tetragonal niobium trialuminide (I4/mmm, No. 139), randomly distributed Al_Nb substitutional defects, D022 structure, 12.0 per 100 lattice sites, or 48% of the Nb sites by GGA-PBEsol (remark: a cell changed shape, which a film might not allow) → shortest distance from Nb to the nearest Nb 3.74 Å, shortest distance from Nb to the nearest Al 2.68 Å, shortest distance from Al to the nearest Al 2.68 Å
hexagonal niobium disilicide (P6222, No. 180), randomly distributed Si_Nb substitutional defects, 3.2 per 100 lattice sites, or 10% of the Nb sites by GGA-PBEsol (remark: many defects may have changed form on relaxing) → shortest distance from Nb to the nearest Nb 3.18 Å, shortest distance from Nb to the nearest Si 2.54 Å, shortest distance from Si to the nearest Si 2.39 Å